Crystal; Space group; System; Method; Remark; Calculated energy band gap [eV]
ytterbium rhenium manganese antimonide (YbReMnSb2); P3m1; -; PBE; 4f levels left out; 0.00
BiAsSe2Te; -; sheet; HSE03; -; 1.23
palladium nickel silicide (PdNiSi2); P21; -2.25% uniaxial strain along [001], other dimensions held; optB88-vdW; -; 0.00
ZrHfGeSiO8; I-4; +1.6% biaxial strain in the (001) plane, other dimensions held; HSE06@PBE; -; 5.90